Computed values

[GGA-PBEsol] cadmium zinc oxide CdZnO2 (space group R3m): volume = 13.9 Å3/atom
[SevenNet-0 (machine-learned potential)] cadmium zinc selenide Cd3Zn2Se5 (space group R3m), (11-20) in-plane biaxial strain of +1.5%: volume = 27.8 Å3/atom
[GGA-PBEsol] ZnHg4S5 (space group I-4m2): volume = 24.0 Å3/atom
[GGA-PBEsol] niobium vanadium nitride NbVN2 (space group Pmm2): volume = 9.5 Å3/atom
[MACE-MPA-0 (machine-learned potential)] NbZrWN3 (space group I4mm): volume = 11.4 Å3/atom
[MACE-MPA-0 (machine-learned potential)] intermetallic Na2MgCd (space group P63/mmc), ε_[1-100] = +1.5%, uniaxial: volume = 29.0 Å3/atom
[AM05] ZrSiC2 (space group P63mc): volume = 13.2 Å3/atom
[GGA-PBEsol] CuPbBi2 (space group P4/mmm): volume = 25.4 Å3/atom
[MACE-MPA-0+D3(BJ) (machine-learned potential)] SnSi3O8 (space group C2): volume = 15.1 Å3/atom
[SevenNet-0 (machine-learned potential)] Ge6S5Se (space group P2/m): volume = 21.0 Å3/atom
[optB88-vdW] GeSnO3 (space group Amm2): volume = 14.1 Å3/atom
[GGA-PBEsol] Pt4P7Sb (space group R3): volume = 16.3 Å3/atom